Calculated properties

rutile GeO2, cobalt replacing germanium (Co_Ge), charge -2, spin 3/2, about D2h symmetry, nucleus: O with 2 Ge at 1.81 Å and 1 Co at 2.01 Å, 2.01 Å from the atom with the most spin, mean of 2 alike by PBEsol on HSE06 geometries => isotropic ¹⁷O hyperfine coupling a -28.2 MHz, axial ¹⁷O hyperfine coupling b (A∥ = a + 2b) -1.89 MHz, quadrupole coupling eQVzz/h of ¹⁷O 6.62 MHz, net spin on the atom (in its Voronoi cell) 0.059 electrons
corundum (Al2O3), fluorine replacing oxygen adjacent to zinc replacing aluminum (F_O–Zn_Al), charge +1, spin 1/2, about C1 symmetry, nucleus: O with 3 Al at 1.84 to 1.95 Å and 1 Zn at 1.91 Å, 2.78 Å from the atom with the most spin by PBEsol on HSE06 geometries => isotropic ¹⁷O hyperfine coupling a -4.84 MHz, axial ¹⁷O hyperfine coupling b (A∥ = a + 2b) -8.49 MHz, quadrupole coupling eQVzz/h of ¹⁷O 2.74 MHz, net spin on the atom (in its Voronoi cell) 0.050 electrons
cubic Y2O3, scandium replacing yttrium (Sc_Y), charge +1, spin 1/2, on the Y site with 6 O at a mean 2.28 Å, about C1 symmetry, nucleus: O with 4 Y at 2.22 to 2.40 Å, 2.88 Å from the atom with the most spin by PBEsol on HSE06 geometries => isotropic ¹⁷O hyperfine coupling a -8.16 MHz, axial ¹⁷O hyperfine coupling b (A∥ = a + 2b) -18.5 MHz, quadrupole coupling eQVzz/h of ¹⁷O -2.01 MHz, net spin on the atom (in its Voronoi cell) 0.122 electrons
InGaZnO4 (space group P2/m, no. 10), oxygen vacancy (V_O), Ga and Zn ordered in rows, charge +1, spin 1/2, on the O site with 3 In and 1 Zn at a mean 2.12 Å, about Cs symmetry, nucleus: O with 1 Zn at 2.03 Å and 3 In at 2.13 to 2.19 Å, 3.94 Å from the atom with the most spin by PBEsol on HSE06 geometries (remark: this charge is never the stable one) => isotropic ¹⁷O hyperfine coupling a -62.2 MHz, axial ¹⁷O hyperfine coupling b (A∥ = a + 2b) -8.04 MHz, quadrupole coupling eQVzz/h of ¹⁷O 1.57 MHz, net spin on the atom (in its Voronoi cell) 0.061 electrons
hafnon (HfSiO4), phosphorus replacing silicon adjacent to phosphorus replacing silicon (P_Si–P_Si), charge -1, spin 1/2, about C1 symmetry, nucleus: O with 1 P at 1.72 Å and 2 Hf at 2.11 to 2.12 Å, 1.72 Å from the atom with the most spin, the higher in isotropic coupling's size of 2 such by DFT-HSE06 (remark: this charge is never the stable one) => isotropic ¹⁷O hyperfine coupling a -105 MHz, axial ¹⁷O hyperfine coupling b (A∥ = a + 2b) -17.2 MHz, quadrupole coupling eQVzz/h of ¹⁷O -3.87 MHz, field-gradient asymmetry η 0.75, net spin on the atom (in its Voronoi cell) 0.114 electrons, net s spin on the atom (in its PAW sphere) 0.012 electrons
monoclinic HfO2, tin replacing hafnium adjacent to titanium replacing hafnium (Sn_Hf–Ti_Hf), charge -1, spin 1/2, about C1 symmetry, nucleus: O with 3 Hf at 2.11 to 2.22 Å and 1 Ti at 2.19 Å, 2.19 Å from the atom with the most spin by DD-PBE0 on HSE06 geometries => isotropic ¹⁷O hyperfine coupling a 1.34 MHz, axial ¹⁷O hyperfine coupling b (A∥ = a + 2b) -1.76 MHz, net spin on the atom (in its Voronoi cell) 0.013 electrons
β-Ga2O3, nitrogen replacing oxygen adjacent to zinc replacing gallium (N_O–Zn_Ga), charge +2, spin 1, on the Ga site with 4 O at a mean 1.84 Å and the O site with 3 Ga at a mean 1.91 Å, about C1 symmetry, nucleus: O with 2 Ga at 1.81 to 1.89 Å and 1 Zn at 1.86 Å, 2.96 Å from the atom with the most spin by PBEsol on HSE06 geometries (remark: the ground state is unsure) => isotropic ¹⁷O hyperfine coupling a -5.37 MHz, axial ¹⁷O hyperfine coupling b (A∥ = a + 2b) -2.88 MHz, quadrupole coupling eQVzz/h of ¹⁷O 6.13 MHz, net spin on the atom (in its Voronoi cell) 0.033 electrons
HfZrO4 (space group Pc, no. 7), scandium replacing hafnium adjacent to titanium replacing hafnium (Sc_Hf–Ti_Hf), polar orthorhombic phase, Hf and Zr in alternate (001) planes, charge 0, spin 1/2, about C1 symmetry, nucleus: O with 1 Hf at 2.02 Å, 1 Zr at 2.13 Å and 1 Sc at 2.16 Å, 2.71 Å from the atom with the most spin by DFT-HSE06 (remark: a lower, rearranged state exists) => isotropic ¹⁷O hyperfine coupling a -6.52 MHz, axial ¹⁷O hyperfine coupling b (A∥ = a + 2b) -6.28 MHz, net spin on the atom (in its Voronoi cell) 0.035 electrons, net s spin on the atom (in its PAW sphere) 0.001 electrons, net p spin on the atom (in its PAW sphere) 0.031 electrons
wurtzite ZnO, copper replacing zinc adjacent to sulfur replacing oxygen (Cu_Zn–S_O), charge +2, spin 1/2, about C1 symmetry, nucleus: O with 4 Zn at 1.94 to 1.98 Å, 4.84 Å from the atom with the most spin by PBEsol on HSE06 geometries => isotropic ¹⁷O hyperfine coupling a -4.66 MHz, axial ¹⁷O hyperfine coupling b (A∥ = a + 2b) -3.32 MHz, quadrupole coupling eQVzz/h of ¹⁷O 0.72 MHz, net spin on the atom (in its Voronoi cell) 0.020 electrons
m-ZrO2, magnesium replacing zirconium adjacent to tantalum replacing zirconium (Mg_Zr–Ta_Zr), charge -2, spin 1/2, about C1 symmetry, nucleus: O with 1 Zr at 1.98 Å, 1 Ta at 2.00 Å and 1 Mg at 2.16 Å, 2.0 Å from the atom with the most spin by DD-PBE0 on HSE06 geometries => isotropic ¹⁷O hyperfine coupling a 5.59 MHz, axial ¹⁷O hyperfine coupling b (A∥ = a + 2b) -2.33 MHz, quadrupole coupling eQVzz/h of ¹⁷O -1.60 MHz, net spin on the atom (in its Voronoi cell) 0.033 electrons
c-BN, oxygen replacing nitrogen adjacent to hydrogen at an interstitial site (O_N–H_i), charge +1, spin 1/2, about C3v symmetry, nucleus: O with 1 H at 1.14 Å and 3 B at 1.58 Å, part of the defect, 1.14 Å from the atom with the most spin by DD-PBE0 on HSE06 geometries (remark: this charge is never the stable one) => isotropic ¹⁷O hyperfine coupling a -179 MHz, axial ¹⁷O hyperfine coupling b (A∥ = a + 2b) -42.5 MHz, quadrupole coupling eQVzz/h of ¹⁷O 2.35 MHz, net spin on the atom (in its Voronoi cell) 0.228 electrons
tetragonal rutile SnO2, chromium replacing tin (Cr_Sn), charge -1, spin 3/2, about D2h symmetry, nucleus: O with 1 Cr at 2.02 Å and 2 Sn at 2.04 Å, 2.02 Å from the atom with the most spin, mean of 2 alike by DD-PBE0 on HSE06 geometries => isotropic ¹⁷O hyperfine coupling a 4.01 MHz, axial ¹⁷O hyperfine coupling b (A∥ = a + 2b) -0.90 MHz, quadrupole coupling eQVzz/h of ¹⁷O 6.51 MHz, net spin on the atom (in its Voronoi cell) 0.014 electrons